First-principles data

r2SCAN+rVV10 shifted to the HSE06 gap gives C14H6Ag2N2O10U [P-1, triclinic] a zero-frequency electronic refractive index of 1.85, an ε_inf of 3.41, a RI at 589 nm of 1.89, a birefringence in the long-wavelength limit of 0.294, a birefringence (λ = 589 nm) of 0.333 and a reciprocal dispersive power of 26. r2SCAN+rVV10 shifted to the HSE06 gap gives PdCdNa2Cl6 [P1, triclinic] a zero-frequency electronic refractive index of 1.86, an ε_inf of 3.45, a RI at 589 nm of 1.93, a birefringence in the long-wavelength limit of 0.192, a birefringence (λ = 589 nm) of 0.234 and a reciprocal dispersive power of 11. DFT (r2SCAN) gives Al2CaGeO6 [C2/c, monoclinic] a linear pressure coefficient of Eg of 37.0 meV/GPa, a computed ∂Eg/∂(ln V) of -4.29 eV, a computed change in the smallest direct energy gap per unit volumetric strain of -4.27 eV and a bulk modulus B of 116 GPa. DFT (r2SCAN) predicts that Ti2Yb2O5Se2 [C2/m, monoclinic] has a first-neighbor distance r(Ti–O) of 1.80 Å, a first-neighbor distance r(Yb–O) of 2.39 Å and a first-neighbor distance r(Yb–Se) of 2.88 Å. DFT (r2SCAN) predicts that In2ScSr [P4/mmm, tetragonal] has a g(EF) of 0.38 per eV per atom. DFT (r2SCAN) gives UHO [F-43m] an average QTAIM atomic volume of U of 19.6 Å3, an average QTAIM atomic volume of O of 13.3 Å3 and an average QTAIM atomic volume of H of 7.9 Å3. DFT (r2SCAN) gives Sn2Pd4ScY [R-3m, rhombohedral] a Re εr at 633 nm wavelength of -4.2 and an imaginary permittivity ε″ at 633 nm of 12. DFT (r2SCAN) predicts that Nb5Si3 [I4/mcm, tetragonal] (remark: metallic, and in good metals electrons carry most of the heat) has a κel at 300 K from the Wiedemann–Franz relation of 29 W m-1 K-1, a Pugh's ratio B/G of 1.53, a longitudinal sound velocity vL of 7.37 km/s, a transverse speed of sound of 4.35 km/s, an average speed of sound of 4.82 km/s, a characteristic Debye temperature Θ of 569 K and a glass limit of κ_lat of 1.4 W m-1 K-1. r2SCAN+rVV10 gives SnCsICl2 [P2_1/m, monoclinic] a per-atom electron population of the occupied Cs(5p) states of 6.0, a band center ε_5p − E_VBM of occupied Cs states of -7.25 eV, a per-atom electron population of the occupied Sn(5s) states of 1.8, a band center ε_5s − E_VBM of occupied Sn states of -5.00 eV, a per-atom electron population of the occupied Sn(5p) states of 1.6 and a per-atom electron population of the occupied I(5p) states of 5.4. r2SCAN+SOC predicts that K2TlBiF6 [R3] has a spin-splitting energy ΔE (VB) of 7 meV, a coefficient α of the SOC-induced valence-band spin splitting of 0.15 eV Å, a conduction-band spin splitting of 57 meV and a conduction band spin splitting parameter αc of 0.39 eV Å. DFT (r2SCAN) predicts that In6Ir4Sr [I-42m, tetragonal] has a color coordinate L* of 71, a CIELAB a* of 0.00, a CIELAB b* of 4 and a chroma C* of 4. r2SCAN+rVV10 predicts that C12H7NO3 [P-1, triclinic] has an average net Bader charge per C atom of 0.09 e, an average net Bader charge per H atom of 0.10 e, an average net Bader charge per O atom of -0.72 e and an average net Bader charge per N atom of 0.35 e. r2SCAN+rVV10 gives Ce4N2Te2Se [C2/m, monoclinic] a per-atom electron population of the occupied Te(5s) states of 1.7, a centre of gravity of the occupied Te 5s states with respect to the Fermi energy of -11.34 eV, a per-atom electron population of the occupied Te(5p) states of 4.6, a centre of gravity of the occupied Te 5p states with respect to the Fermi energy of -2.91 eV, a per-atom electron population of the occupied Se(4p) states of 4.5 and a centre of gravity of the occupied Se 4p states with respect to the Fermi energy of -4.01 eV. r2SCAN+rVV10 gives C4H2CdN2O2 [C2/c, monoclinic] a Pugh's ratio B/G of 4.36, a longitudinal sound velocity vL of 4.17 km/s, a transverse speed of sound of 1.75 km/s, an average speed of sound of 1.98 km/s, a characteristic Debye temperature Θ of 270 K and a glass limit of κ_lat of 0.90 W m-1 K-1. r2SCAN shifted to the HSE06 gap predicts that Rb3ScAs2O8 [P-3m1, trigonal] has a no(589 nm) of 1.72 and a refractive index for 589 nm light polarised parallel to the c-axis of 1.71. r2SCAN+rVV10 predicts that AgBiSe2 [I41/amd] has a Vzz(Se) of 13.6 ×10²¹ V/m² and a selenium electric field gradient (EFG) asymmetry parameter of 0.78.